Q: What does DFT (r2SCAN) give for AmFrO8Se2 (space group P-1)?
A: The m_e* (DOS) is 13 mₑ, the conduction-band effective DOS at 300 K is 1.2e+21 cm⁻³, the separation between the lowest conduction band and the next one of the same spin is 1.73 eV, the separation between the spin-up and spin-down conduction band minima is 1.94 eV, the hole effective mass is 11 mₑ and the valence-band density-of-states effective mass is 8.7 mₑ.

Q: What does DFT (r2SCAN) give for Bi4Nb2O11 (space group P-1)?
A: The m_e* (DOS) is 3.3 mₑ, the conduction-band effective DOS at 300 K is 1.5e+20 cm⁻³, the energy difference between the first and second conduction bands is 0.39 eV, the hole effective mass is 5.3 mₑ, the valence-band density-of-states effective mass is 8.4 mₑ and the effective density of states for holes at T = 300 K is 6.1e+20 cm⁻³.

Q: What does r2SCAN+rVV10 give for AgKTe3Zr (space group P21/m)?
A: The m_e* (DOS) is 0.82 mₑ, the conduction-band effective DOS at 300 K is 1.9e+19 cm⁻³, the energy difference between the first and second conduction bands is 0.13 eV, the hole effective mass is 0.44 mₑ, the valence-band density-of-states effective mass is 0.81 mₑ and the effective density of states for holes at T = 300 K is 1.8e+19 cm⁻³.

Task: estimate the DFT (r2SCAN) result for Sr2N2Cl (space group C2/c).
Answer: m_e* (DOS) 2.1 mₑ, conduction-band effective DOS at 300 K 7.5e+19 cm⁻³, separation between the lowest conduction band and the next one of the same spin 0.06 eV, hole effective mass 3.9 mₑ, valence-band density-of-states effective mass 6.5 mₑ and effective density of states for holes at T = 300 K 4.2e+20 cm⁻³